First-principles data

Compound & Case & Theory & Remark & Result \\
\hline
AlMe2Cl adsorbed on bare θ-TaN(0001), ending in Ta & coverage 1.12 per nm², intact & r2SCAN+rVV10 & the surface is metastable, as it has a lower form; at best metastable, as a reacted form is lower in r2SCAN+rVV10 & shortest Al-Ta bond length between adsorbate and surface 2.73 Å; shortest C-Ta bond length between adsorbate and surface 2.68 Å; shortest Cl-Ta bond length between adsorbate and surface 2.60 Å; shortest H-Ta bond length between adsorbate and surface 2.21 Å; largest change in Al-Cl bond length on adsorption 0.137 Å; largest change in Al-C bond length on adsorption 0.049 Å \\
surface-bound Al(CH3)Br2 on aluminum-terminated Al3Ta(110) & - & rev-vdW-DF2 & - & minimum adsorbate–surface Al–Ta distance 2.80 Å; shortest bond from adsorbate Al to surface Al 2.99 Å; minimum adsorbate–surface Br–Al distance 2.51 Å; Al–Br bond length in the adsorbate 2.58 Å; Al–C bond length in the adsorbate 1.98 Å; C–H bond length in the adsorbate 1.10 Å \\